Task: estimate the DFT (PBEsol) result for Ta$_{3}$NbNi$_{4}$Ga$_{4}$ in P$\bar{4}$3m, no. 215.
Answer: G$_{VRH}$ 95.24 GPa, E$_{Hill}$ 243.1 GPa, max. Γ phonon freq. (computed cell) 283.7 cm^-1, E$_{mix}$ (ref. TaNiGa and NbNiGa, both F$\bar{4}$3m) -0.221 meV per atom, Poisson's ratio (Voigt–Reuss–Hill average) 0.276 and polycrystalline longitudinal elastic wave velocity v$_{l}$ 5.435 km s⁻¹

Q: What does DFT (PBEsol) give for KLaSrF$_{6}$ in P3, no. 143?
A: The G$_{VRH}$ is 30.10 GPa, the E$_{Hill}$ is 77.59 GPa, the C11 is 100.2 GPa, the C12 is 45.46 GPa and the C13 is 35.69 GPa.

Q: What does PET-MAD-S 1.6 (machine-learned potential) give for Ga$_{2}$Al$_{2}$PSb$_{3}$ in R3m, no. 160?
A: The G$_{VRH}$ is 30.78 GPa, the E$_{Hill}$ is 77.60 GPa, the C11 is 96.95 GPa, the C12 is 33.16 GPa, the C13 is 27.95 GPa and the C33 is 114.7 GPa.

Q: What does vdW-DF3-opt2 give for CaSnS$_{2}$ in P4/mmm, no. 123?
A: The G$_{VRH}$ is 33.36 GPa, the E$_{Hill}$ is 84.38 GPa, the Poisson's ratio (Voigt–Reuss–Hill average) is 0.265, the polycrystalline longitudinal elastic wave velocity v$_{l}$ is 5.148 km s⁻¹, the transverse elastic wave velocity in the polycrystal is 2.912 km s⁻¹ and the elastic-constant Debye temperature T$_{D}$ is 336.5 K.

Q: What does MACE-MPA-0 (machine-learned potential) give for HfTiTaN$_{3}$ in I4mm, no. 107?
A: The G$_{VRH}$ is 116.7 GPa, the E$_{Hill}$ is 308.7 GPa, the C11 is 496.5 GPa, the C12 is 276.3 GPa, the C13 is 186.2 GPa and the C33 is 379.2 GPa.

Q: What does MACE-MPA-0 (machine-learned potential) give for Na2SiP2 in Ibam?
A: The G$_{VRH}$ is 11.98 GPa, the E$_{Hill}$ is 32.12 GPa, the Poisson's ratio (Voigt–Reuss–Hill average) is 0.341, the polycrystalline longitudinal elastic wave velocity v$_{l}$ is 4.922 km s⁻¹, the transverse elastic wave velocity in the polycrystal is 2.418 km s⁻¹ and the elastic-constant Debye temperature T$_{D}$ is 288.3 K.

Q: What does PET-MAD-S 1.6 (machine-learned potential) give for Sc$_{2}$TiRu$_{3}$Si$_{3}$ in Amm2, no. 38?
A: The G$_{VRH}$ is 95.65 GPa, the E$_{Hill}$ is 240.1 GPa, the Poisson's ratio (Voigt–Reuss–Hill average) is 0.255, the polycrystalline longitudinal elastic wave velocity v$_{l}$ is 6.694 km s⁻¹, the transverse elastic wave velocity in the polycrystal is 3.839 km s⁻¹ and the elastic-constant Debye temperature T$_{D}$ is 515.6 K.

Task: estimate the PET-OMAD-S (machine-learned potential) result for Ga$_{2}$AlB$_{2}$P$_{5}$ in R3m, no. 160.
Answer: G$_{VRH}$ 57.95 GPa, E$_{Hill}$ 146.1 GPa, C11 176.2 GPa, C12 58.95 GPa, C13 53.13 GPa and C33 236.2 GPa